First-principles data

With HSE06 hybrid DFT, we obtain for a neutral scandium-site vacancy (10-fold site) in Sc2CoSi2 (C2/m) (30-atom cell, from the pure elements) (remark: doubtful: it includes the strain energy of another functional's geometry) a formation energy of 3.82 eV.

With r2SCAN meta-GGA, we obtain for a neutral Pd vacancy (next to 8 Pd and 4 Sb) in Pd5Cu2Sb (C2/m) (32-atom cell, from the pure elements) a formation energy of 0.55 eV.

Calculations on a neutral cesium-site vacancy (10-fold site) in ordered Cs2S0.5Se0.5 (R-3m) (24-atom cell, from the pure elements) with vdW-DF-cx (remark: doubtful: it includes the strain energy of another functional's geometry) yield a formation energy of 2.75 eV.

With HSE06 hybrid DFT, we obtain for a neutral selenium-site vacancy (next to 3 Mg and 1 Mn) in BaMg2MnSe4 (Cmcm) (32-atom cell, from the pure elements) (remark: doubtful: it includes the strain energy of another functional's geometry) a formation energy of 3.24 eV.

Calculations on a neutral selenium self-interstitial in Cd3Zn3TeS3Se2 (Cm) (36-atom cell, from the pure elements) with r2SCAN meta-GGA yield a formation energy of 1.70 eV.

Calculations on a neutral phosphorus-site vacancy in Sc2PBi (R-3m) (28-atom cell, from the pure elements) with DFT (PBEsol) yield a formation energy of 3.99 eV.

Calculations on a neutral Al interstitial in Y2Ni3AlSi4 (P-4m2) (30-atom cell, from the pure elements) with r2SCAN meta-GGA yield a formation energy of 3.02 eV.

With LAK, we obtain for a neutral N interstitial in MnPt5P (P4/mmm) (28-atom cell, from the pure elements) (remark: doubtful: it includes the strain energy of another functional's geometry) a formation energy of 3.18 eV.